r2SCAN with HSE06's shift predicts that non-crystalline Te0.52S0.3As0.18 (remark: a learned potential made the glass) has a refractive index n at λ = 1550 nm of 3.715.
r2SCAN with HSE06's shift predicts that amorphous Si15Se85 (remark: a learned potential made the glass) has a refractive index n at λ = 1550 nm of 2.357.
r2SCAN with HSE06's shift predicts that non-crystalline Te0.56Sb0.44 (remark: a learned potential made the glass) has a refractive index n at λ = 1550 nm of 5.366.
r2SCAN with HSE06's shift gives non-crystalline S0.85As0.09Se0.06 (remark: a learned potential made the glass) a refractive index n at λ = 1550 nm of 2.162.
r2SCAN with HSE06's shift gives non-crystalline Sb0.51Se0.49 (remark: a learned potential made the glass) a refractive index n at λ = 1550 nm of 4.108.
r2SCAN with HSE06's shift predicts that amorphous As27Se47Te18S8 (remark: a learned potential made the glass) has a refractive index n at λ = 1550 nm of 3.119.
r2SCAN with HSE06's shift gives amorphous Ge36As22Te42 (remark: a learned potential made the glass) a refractive index n at λ = 1550 nm of 4.366.
r2SCAN with HSE06's shift gives amorphous As27Ge18Se55 (remark: a learned potential made the glass) a refractive index n at λ = 1550 nm of 2.757.